Calculated properties

Cr2N (space group No. 141) by DFT-LDA (remark: doubtful: it includes the strain energy of another functional's geometry) => relative energy E_rel (reference: P-31m structure) 82.71 meV/atom
AgCu8 (space group No. 139) by DFT-LDA (remark: doubtful: it includes the strain energy of another functional's geometry) => relative energy E_rel (reference: P-31m structure) -11.15 meV/atom